{"formula": "aqueous cleavage of the Ga-N bond of GaF2(H2O)-NHGa(OH)2(H2O) (a cluster model of GaN) by H2O2 (keeping its O-O bond)", "case": "3 further explicit waters, etchant at 1 mol/L, a path on which the metal first binds the new group", "xc": "PBE0-D3(BJ)/SMD//B3LYP-D4", "remark": "this method missed its lab check; includes the metal's uptake of water; the metal may hold too few waters; forms with a further bridge, which can be much lower, were left out", "Gibbs free energy of the reactant complex relative to the separated reactants at 25 °C [kJ/mol]": -0.3, "Gibbs energy of the first transition state relative to the separated reactants (2 Ga-O bonds form and H transfer, 25 °C) [kJ/mol]": 39.0, "free energy at 25 °C of the intermediate with the bond unbroken and a new non-aqua ligand on the metal centre, relative to the isolated reactants [kJ/mol]": 2.1, "Gibbs free energy of TS2 (Ga–N bond cleavage) relative to the separated reactants at 25 °C [kJ/mol]": 74.7, "free energy of the product complex with respect to the isolated reactants at 25 °C [kJ/mol]": -12.2}
{"formula": "aqueous reaction in which F⁻ breaks the Ge-Ge bond of the Ge model cluster Ge(GeH3)(OH)2-GeH3", "case": "1 further explicit water, etchant at 1 mol/L, associative path", "xc": "LC-ωPBE-D3(BJ)/SMD//B3LYP-D4", "remark": "this method missed its lab check; with so few waters the separated reactants lie too high, so the etchant seems too reactive", "Gibbs free energy of the reactant complex relative to the separated reactants at 25 °C [kJ/mol]": 1.7, "Gibbs free energy of the first transition state (Ge-F bond formation) relative to the separated reactants at 25 °C [kJ/mol]": 28.0, "ΔG of the first intermediate (adduct) vs. separated reactants at 25 °C [kJ/mol]": 17.5, "ΔG‡ of TS2 (Ge–Ge scission, 25 °C) measured from the separated reactants [kJ/mol]": 85.3, "ΔG of the second intermediate vs. separated reactants (bond broken, new group bound to the center, 25 °C) [kJ/mol]": 79.4, "TS3 free energy referenced to the free reactants (H transfer, 25 °C) [kJ/mol]": 93.1}
{"formula": "Si-O bond cleavage in Si(OSiH3)(OH)2-OH by OH⁻(aq), with Si(OSiH3)(OH)2-OH as a model cluster for SiO2", "case": "3 further explicit waters, etchant at 1 mol/L, associative path", "xc": "ωB97M-V/C-PCM//B3LYP-D4", "remark": "this method missed its lab check", "Gibbs free energy of the reactant complex relative to the separated reactants at 25 °C [kJ/mol]": -18.6, "Gibbs free energy of the first transition state (Si-O bond formation) relative to the separated reactants at 25 °C [kJ/mol]": 28.9, "relative Gibbs energy of the intermediate adduct (25 °C, separated reactants taken as zero) [kJ/mol]": 3.0, "ΔG_TS2 (Si-O breaking + H transfer, T = 25 °C, relative to the free reactants) [kJ/mol]": 32.2, "free energy of the product complex with respect to the isolated reactants at 25 °C [kJ/mol]": -19.4}
{"formula": "Si–Si bond rupture in aqueous medium with F⁻ as the etching species (silicon represented by the cluster Si(OH)3–SiH2F)", "case": "3 further explicit waters, etchant at 1 mol/L, associative path", "xc": "r2SCAN-D4/SMD//B3LYP-D4", "remark": "this method missed its lab check", "Gibbs free energy of the reactant complex relative to the separated reactants at 25 °C [kJ/mol]": 3.3, "Gibbs free energy of the first transition state (Si-F bond formation) relative to the separated reactants at 25 °C [kJ/mol]": 23.6, "relative Gibbs energy of the intermediate adduct (25 °C, separated reactants taken as zero) [kJ/mol]": 14.7, "Gibbs free energy of TS2 (Si–Si cleavage and H transfer) relative to the separated reactants at 25 °C [kJ/mol]": 50.1, "free energy of the product complex with respect to the isolated reactants at 25 °C [kJ/mol]": -97.9}
{"formula": "aqueous cleavage of the Si-O bond of Si(NH2)(OH)2-OSiH3 (a cluster model of silicon oxynitride) by HO2⁻ (keeping its O-O bond)", "case": "3 further explicit waters, etchant at 1 mol/L, associative path", "xc": "DLPNO-CCSD(T)/CBS//B3LYP-D4 plus ωB97M-V/SMD solvation", "remark": "this method missed its lab check", "Gibbs free energy of the reactant complex relative to the separated reactants at 25 °C [kJ/mol]": -2.4, "relative Gibbs energy of TS1 (Si-O bond forming and H transfer, 25 °C, separated reactants taken as zero) [kJ/mol]": 45.5, "ΔG of the first intermediate (adduct) vs. separated reactants at 25 °C [kJ/mol]": 9.0, "ΔG of TS2 vs. separated reactants (H transfer, 25 °C) [kJ/mol]": 23.2, "Gibbs energy ΔG of the 2nd intermediate (addition complex) relative to the infinitely separated reactants at 25 °C [kJ/mol]": 1.6, "G_rel of the 3rd TS (Si-O bond-forming step, T = 25 °C, zero at separated reactants) [kJ/mol]": 37.4}
{"formula": "breaking of the Si-O bond of Si(OH)3-OH by the OH⁻ anion in aqueous medium", "case": "no further explicit waters, etchant at 1 mol/L, associative path", "xc": "PBE0-D3(BJ)/SMD//B3LYP-D4", "remark": "this method missed its lab check; with so few waters the separated reactants lie too high, so the etchant seems too reactive", "Gibbs free energy of the reactant complex relative to the separated reactants at 25 °C [kJ/mol]": -55.8, "Gibbs free energy of the first transition state (Si-O bond formation) relative to the separated reactants at 25 °C [kJ/mol]": 4.9, "relative Gibbs energy of the intermediate adduct (25 °C, separated reactants taken as zero) [kJ/mol]": -33.4, "Gibbs free energy of TS2 (Si–O bond cleavage) relative to the separated reactants at 25 °C [kJ/mol]": 4.0, "free energy of the product complex with respect to the isolated reactants at 25 °C [kJ/mol]": -56.5}
{"formula": "reaction in which H2O2 oxidizes the Si-Si bond of the silicon model cluster SiF3-SiH2OH in water", "case": "3 further explicit waters, etchant at 1 mol/L, multistep oxidation", "xc": "LC-ωPBE-D3(BJ)/SMD//B3LYP-D4", "remark": "this method missed its lab check", "Gibbs free energy of the reactant complex relative to the separated reactants at 25 °C [kJ/mol]": 25.1, "Gibbs free energy of the first transition state (Si-O bond formation) relative to the separated reactants at 25 °C [kJ/mol]": 33.1, "ΔG of the first intermediate (adduct) vs. separated reactants at 25 °C [kJ/mol]": 29.3, "Gibbs energy ΔG of the 2nd intermediate (addition complex) relative to the infinitely separated reactants at 25 °C [kJ/mol]": 23.5, "Gibbs energy of the third transition state relative to the separated reactants (2 Si-O bonds form, Si-Si breaks, O-O breaks and H transfer, 25 °C) [kJ/mol]": 68.2, "free energy of the product complex with respect to the isolated reactants at 25 °C [kJ/mol]": -552.8}
{"formula": "H3O⁺-assisted hydrolysis of ScF2(H2O)–OSc(OH)2(H2O) (a cluster mimicking Sc2O3) at the Sc–O bond in water", "case": "3 further explicit waters, etchant at 1 mol/L, hydrolysis", "xc": "ωB97M-V/SMD//B3LYP-D4", "remark": "this method missed its lab check; includes the metal's uptake of water; the metal may hold too few waters; forms with a further bridge, which can be much lower, were left out", "Gibbs free energy of the reactant complex relative to the separated reactants at 25 °C [kJ/mol]": -136.3, "activation free energy ΔG‡ for breaking the Sc-O bond at 25 °C (referenced to infinitely separated reactants) [kJ/mol]": -85.9}
{"formula": "aqueous cleavage of the Sn-O bond of Sn(OH)3-OIn(OH)2(H2O) (a cluster model of an oxide of In, Ga, Zn or Sn, such as IGZO or ITO) by F⁻", "case": "3 further explicit waters, etchant at 1 mol/L, a path on which the metal first binds the new group", "xc": "ωB97M-V/SMD//B3LYP-D4", "remark": "this method missed its lab check; includes the metal's uptake of water; the metal may hold too few waters; forms with a further bridge, which can be much lower, were left out", "Gibbs free energy of the reactant complex relative to the separated reactants at 25 °C [kJ/mol]": -83.2, "Gibbs free energy of the first transition state (Sn-F bond formation) relative to the separated reactants at 25 °C [kJ/mol]": -46.5, "free energy at 25 °C of the intermediate with the bond unbroken and a new non-aqua ligand on the metal centre, relative to the isolated reactants [kJ/mol]": -107.0, "free energy of the product complex with respect to the isolated reactants at 25 °C [kJ/mol]": -74.3}
{"formula": "cleavage of the Si–Cl bond in Si(SiH3)3–Cl (a cluster model of halogen-etched silicon) by HF in aqueous solution", "case": "4 further explicit waters, etchant at 1 mol/L, associative path", "xc": "LC-ωPBE-D3(BJ)/SMD//B3LYP-D4", "remark": "this method missed its lab check", "Gibbs free energy of the reactant complex relative to the separated reactants at 25 °C [kJ/mol]": 27.7, "relative Gibbs energy of TS1 (Si-F bond forming and H transfer, 25 °C, separated reactants taken as zero) [kJ/mol]": 34.5, "relative Gibbs energy of the intermediate adduct (25 °C, separated reactants taken as zero) [kJ/mol]": 16.0, "Gibbs free energy of TS2 (Si–Cl bond cleavage) relative to the separated reactants at 25 °C [kJ/mol]": 46.6, "free energy of the product complex with respect to the isolated reactants at 25 °C [kJ/mol]": -4.4}
{"formula": "reaction in which H2O2 oxidizes the Si-Si bond of the silicon model cluster Si(SiH3)F2-SiH3 in water", "case": "2 further explicit waters, etchant at 1 mol/L, multistep oxidation", "xc": "ωB97M-V/SMD//B3LYP-D4", "remark": "this method missed its lab check", "Gibbs free energy of the reactant complex relative to the separated reactants at 25 °C [kJ/mol]": 17.5, "relative Gibbs energy of the intermediate adduct (25 °C, separated reactants taken as zero) [kJ/mol]": 43.1, "Gibbs energy at 25 °C of the 2nd TS (forming bond Si–O, breaking bonds Si–Si and O–O, 2 hydrogen transfers) minus that of the separated reactants [kJ/mol]": 69.5, "free energy of the product complex with respect to the isolated reactants at 25 °C [kJ/mol]": -530.6}
{"formula": "cleavage of the Si–C bond in Si(OH)3-CH3, a molecular model of low-k organosilicate glass, by the HF2⁻ ion in water", "case": "4 further explicit waters, etchant at 1 mol/L, associative path", "xc": "DLPNO-CCSD(T)/CBS//B3LYP-D4 plus ωB97M-V/SMD solvation", "remark": "this method missed its lab check", "Gibbs free energy of the reactant complex relative to the separated reactants at 25 °C [kJ/mol]": 13.5, "Gibbs free energy of the first transition state (Si-F bond formation) relative to the separated reactants at 25 °C [kJ/mol]": 71.9, "relative Gibbs energy of the intermediate adduct (25 °C, separated reactants taken as zero) [kJ/mol]": 48.1, "G(TS2) − ΣG(isolated reactants) for Si–C bond breaking with H transfer at 25 °C [kJ/mol]": 159.6, "free energy of the product complex with respect to the isolated reactants at 25 °C [kJ/mol]": -95.8}
{"formula": "aqueous cleavage of the Ga-N bond of Ga(NH2)2(NH3)-NHGa(NH2)2(NH3) (a cluster model of GaN) by H2O2 (keeping its O-O bond)", "case": "3 further explicit waters, etchant at 1 mol/L, a path on which the metal first binds the new group", "xc": "LC-ωPBE-D3(BJ)/SMD//B3LYP-D4", "remark": "this method missed its lab check; includes the metal's uptake of water; the metal may hold too few waters; forms with a further bridge, which can be much lower, were left out", "Gibbs free energy of the reactant complex relative to the separated reactants at 25 °C [kJ/mol]": -124.2, "Gibbs free energy of the first transition state (Ga-O bond formation) relative to the separated reactants at 25 °C [kJ/mol]": -90.1, "free energy at 25 °C of the intermediate with the bond unbroken and a new non-aqua ligand on the metal centre, relative to the isolated reactants [kJ/mol]": -121.3, "Gibbs free energy of TS2 (Ga–N bond cleavage) relative to the separated reactants at 25 °C [kJ/mol]": -81.6, "free energy of the product complex with respect to the isolated reactants at 25 °C [kJ/mol]": -124.3}
{"formula": "aqueous cleavage of the Si-N bond of SiCl(OH)2-NHSiH3 (a cluster model of nitride with leftover Cl) by OH⁻ with N(CH3)4⁺", "case": "3 further explicit waters, etchant at 1 mol/L, its parts already together, associative path", "xc": "PBE0-D3(BJ)/SMD//B3LYP-D4", "remark": "this method missed its lab check", "Gibbs free energy of the reactant complex relative to the separated reactants at 25 °C [kJ/mol]": -35.5, "relative Gibbs energy of TS1 (Si-O bond forming and H transfer, 25 °C, separated reactants taken as zero) [kJ/mol]": 28.3, "ΔG of the first intermediate (adduct) vs. separated reactants at 25 °C [kJ/mol]": -26.0, "ΔG of TS2 vs. separated reactants (H transfer, 25 °C) [kJ/mol]": 33.9, "Gibbs energy ΔG of the 2nd intermediate (addition complex) relative to the infinitely separated reactants at 25 °C [kJ/mol]": 7.5, "free energy at 25 °C of the third activated complex (cleavage of the Si-N bond) with the separated reactants taken as zero [kJ/mol]": 13.9}
{"formula": "oxidation of the Si-C bond in the SiC-or-SiCO model cluster SiF3-CH2SiH3 by H2O2 in the presence of F⁻ in water", "case": "3 further explicit waters, etchant at 1 mol/L, its parts already together, multistep oxidation", "xc": "r2SCAN-D4/SMD//B3LYP-D4", "remark": "this method missed its lab check", "Gibbs free energy of the reactant complex relative to the separated reactants at 25 °C [kJ/mol]": 24.9, "ΔG of the first intermediate (adduct) vs. separated reactants at 25 °C [kJ/mol]": -17.1, "Gibbs energy ΔG of the 2nd intermediate (addition complex) relative to the infinitely separated reactants at 25 °C [kJ/mol]": 37.8, "Gibbs energy of the third transition state relative to the separated reactants (C-O forms, Si-C breaks and O-O breaks, 25 °C) [kJ/mol]": 50.0, "free energy of the product complex with respect to the isolated reactants at 25 °C [kJ/mol]": -321.9}
{"formula": "cleavage of the Si–O bond by HF in water for the Si(OH)2F-OSi(OH)3 cluster model of SiO2", "case": "1 further explicit water, etchant at 1 mol/L, associative path", "xc": "ωB97M-V/C-PCM//B3LYP-D4", "remark": "this method missed its lab check", "Gibbs free energy of the reactant complex relative to the separated reactants at 25 °C [kJ/mol]": 20.2, "relative Gibbs energy of TS1 (Si-F bond forming and H transfer, 25 °C, separated reactants taken as zero) [kJ/mol]": 54.0, "ΔG of the first intermediate (adduct) vs. separated reactants at 25 °C [kJ/mol]": 45.7, "Gibbs energy ΔG of the 2nd intermediate (addition complex) relative to the infinitely separated reactants at 25 °C [kJ/mol]": 20.1, "Gibbs free energy change at 25 °C from the separated reactants to the third transition state (2 H transfers) [kJ/mol]": 61.1, "Gibbs free energy change for forming the third intermediate (adduct) from the isolated reactants at 25 °C [kJ/mol]": 35.3}
{"formula": "the aqueous cleavage of the In-P bond of In(OH)2(H2O)-PH2 (a cluster model of InP) by HCl", "case": "3 further explicit waters, etchant at 1 mol/L, its parts already together, a path on which the metal first binds the new group", "xc": "ωB97M-V/SMD//B3LYP-D4", "remark": "this method missed its lab check; includes the metal's uptake of water; the metal may hold too few waters", "Gibbs free energy of the reactant complex relative to the separated reactants at 25 °C [kJ/mol]": -57.0, "G(TS1) − G(separated reactants) for In-Cl formation and In-O cleavage at 25 °C [kJ/mol]": -44.6}
{"formula": "the aqueous cleavage of the Si-N bond of SiF2-NH in the ring SiF2NH(SiH2NH)3 (a cluster model of silicon nitride) by water", "case": "3 further explicit waters, in pure water, associative path", "xc": "r2SCAN-D4/SMD//B3LYP-D4", "remark": "this method missed its lab check", "Gibbs free energy of the reactant complex relative to the separated reactants at 25 °C [kJ/mol]": 19.4, "Gibbs free energy of the first transition state (Si-O bond formation) relative to the separated reactants at 25 °C [kJ/mol]": 37.5, "ΔG of the first intermediate (adduct) vs. separated reactants at 25 °C [kJ/mol]": 18.6, "ΔG of TS2 vs. separated reactants (H transfer, 25 °C) [kJ/mol]": 25.3, "Gibbs energy ΔG of the 2nd intermediate (addition complex) relative to the infinitely separated reactants at 25 °C [kJ/mol]": 13.4, "TS3 free energy referenced to the free reactants (H transfer, 25 °C) [kJ/mol]": 15.0}
{"formula": "HF2⁻-mediated Ge–O bond scission in the SiGe model cluster Ge(SiH3)3-OH in water", "case": "3 further explicit waters, etchant at 1 mol/L, associative path", "xc": "ωB97M-V/SMD//B3LYP-D4", "remark": "this method missed its lab check", "Gibbs free energy of the reactant complex relative to the separated reactants at 25 °C [kJ/mol]": 19.9, "ΔG_TS1 vs. isolated reactants (Ge–F bond making plus 2 H transfers, T = 25 °C) [kJ/mol]": 46.2, "relative Gibbs energy of the intermediate adduct (25 °C, separated reactants taken as zero) [kJ/mol]": 18.5, "free energy of the product complex with respect to the isolated reactants at 25 °C [kJ/mol]": -5.7}
{"formula": "H3O⁺-assisted hydrolysis of Hf(OH)F2–OHf(OH)3 (a cluster mimicking HfO2) at the Hf–O bond in water", "case": "3 further explicit waters, etchant at 1 mol/L, hydrolysis", "xc": "ωB97M-V/SMD//B3LYP-D4", "remark": "this method missed its lab check; includes the metal's uptake of water; the metal may hold too few waters; forms with a further bridge, which can be much lower, were left out", "Gibbs free energy of the reactant complex relative to the separated reactants at 25 °C [kJ/mol]": -150.5, "activation free energy ΔG‡ for breaking the Hf-O bond at 25 °C (referenced to infinitely separated reactants) [kJ/mol]": -80.8, "free energy of the product complex with respect to the isolated reactants at 25 °C [kJ/mol]": -106.6}
{"formula": "aqueous etch step in which water breaks the Si-H bond of SiGe (modeled as the cluster SiH(GeH3)(OH)-H)", "case": "3 further explicit waters, in pure water, associative path", "xc": "DLPNO-CCSD(T)/CBS//B3LYP-D4 plus ωB97M-V/SMD solvation", "remark": "this method missed its lab check", "Gibbs free energy of the reactant complex relative to the separated reactants at 25 °C [kJ/mol]": 18.1, "ΔG_TS1 vs. isolated reactants (Si–O bond making plus 2 H transfers, T = 25 °C) [kJ/mol]": 97.7, "relative Gibbs energy of the intermediate adduct (25 °C, separated reactants taken as zero) [kJ/mol]": 91.8, "Gibbs energy change from the separated reactants to transition state 2 (Si–H bond scission accompanied by hydrogen transfer) at 25 °C [kJ/mol]": 116.6, "free energy of the product complex with respect to the isolated reactants at 25 °C [kJ/mol]": -68.5}
{"formula": "the aqueous cleavage of the Si-O bond of Si(OH)F2-OH by HF", "case": "3 further explicit waters, etchant at 1 mol/L, associative path", "xc": "r2SCAN-D4/SMD//B3LYP-D4", "remark": "this method missed its lab check", "Gibbs free energy of the reactant complex relative to the separated reactants at 25 °C [kJ/mol]": 9.1, "ΔG of the first intermediate (adduct) vs. separated reactants at 25 °C [kJ/mol]": 5.5, "Gibbs energy ΔG of the 2nd intermediate (addition complex) relative to the infinitely separated reactants at 25 °C [kJ/mol]": 6.7, "free energy of the product complex with respect to the isolated reactants at 25 °C [kJ/mol]": 9.5}
{"formula": "the aqueous oxidation of the Si-B bond of SiH2(OH)-BH3⁻ (a cluster model of boron-doped silicon) by H2O2 with NH3", "case": "3 further explicit waters, etchant at 1 mol/L, its parts already together, one-step oxidation", "xc": "ωB97M-V/SMD//B3LYP-D4", "remark": "this method missed its lab check", "Gibbs free energy of the reactant complex relative to the separated reactants at 25 °C [kJ/mol]": 20.6, "Gibbs energy of activation Δ‡G at 25 °C referenced to the separated reactants (Si–O and B–O bond making, Si–B and O–O bond breaking) [kJ/mol]": 111.2, "free energy of the product complex with respect to the isolated reactants at 25 °C [kJ/mol]": -461.6}
{"formula": "the aqueous cleavage of the Si-N bond of Si(OSi(OH)3)(OH)2-NHSiH3 (a cluster model of nitride with silica on it) by HF with HCl", "case": "3 further explicit waters, etchant at 1 mol/L, its parts already together, associative path", "xc": "ωB97M-V/C-PCM//B3LYP-D4", "remark": "this method missed its lab check", "Gibbs free energy of the reactant complex relative to the separated reactants at 25 °C [kJ/mol]": -9.2, "relative Gibbs energy of TS1 (Si-F bond forming and H transfer, 25 °C, separated reactants taken as zero) [kJ/mol]": 5.9, "relative Gibbs energy of the intermediate adduct (25 °C, separated reactants taken as zero) [kJ/mol]": -35.7, "Gibbs free energy of TS2 (Si–N bond cleavage) relative to the separated reactants at 25 °C [kJ/mol]": -13.0, "free energy of the product complex with respect to the isolated reactants at 25 °C [kJ/mol]": -85.6}